DFT results

crystal  symmetry  case  functional  remark  result
Na2LaBiTeS3  Pm  +0.5% uniaxial strain along [001]  r²SCAN0  -  computed VBM–CBM gap 3.3 eV
Ni₂Si (nickel silicide)  #225  -  GGA-PBEsol  -  DOS near E_F (about ±0.2 eV) 0.680 states/eV per atom; mean Fermi velocity ⟨v_F⟩ 4.362 10⁵ m/s
Cd₂N₂SeS₅  #1  -  HSE06+D3(BJ)  -  E_f 0.1 eV per atom
K₂Ag₂TiSe₄ (potassium silver titanium selenide)  #21  -  GGA-PBEsol  -  Hill-averaged shear modulus G_H 10.11 GPa; modulus of elasticity (Hill average) 26.86 GPa; Voigt-Reuss-Hill Poisson ratio ν_VRH 0.328; longitudinal wave velocity of the polycrystalline aggregate 2.947 km s⁻¹; S-wave velocity of the polycrystalline material 1.490 km s⁻¹
Ni₂Nd₂GeSi  #187  -  HSE06  -  V/N 20 Å³ per atom
intermetallic Mg₅Co  #123  -  MACE-MPA-0 (machine-learned potential)  doubtful: it relaxed to a cell whose proportions differ from the given one's by over 8%  E_f 0.1 eV per atom
Nb7Pt  I4/mmm  -  HSE06  -  min. optical phonon freq. at Γ (imag. as negative) 106.8 cm⁻¹
ε-Ti2N  P42/mnm  -  r²SCAN  -  DOS near E_F (about ±0.2 eV) 0.455 states/eV per atom
ε-TiO  -  (10-10)-plane biaxial strain: -2.4%  GFN1-xTB (tight binding)  -  DOS near E_F (about ±0.2 eV) 0.830 states/eV per atom; E(ε) − E(0) 10.46 meV per atom; direction-averaged in-plane stress σ_ip (positive for tension) -7.619 GPa
TaWN (tantalum tungsten nitride)  #129  -  PET-OMAD-S (machine-learned potential)  -  V/N 12 Å³ per atom
intermetallic Sc₃Ru₂Tl  #123  -  SG4  -  E_f -0.5 eV per atom
MgZn₂Al₂O₆ (magnesium zinc aluminum oxide)  #160  -  r²SCAN+D3(BJ)  doubtful: it includes the strain energy of another functional's geometry  E_f -2.6 eV per atom